Simulation summary

AuSnBi [P-43m, no. 215] / WC / calculated bandgap 0.0 eV